First-principles data

Task: estimate the DFT (r2SCAN) result for double perovskite Nd2NiRuO6.
Answer: volumetric mass density 7.54 g/cm^3 and energy above the convex hull of competing phases -14 meV/atom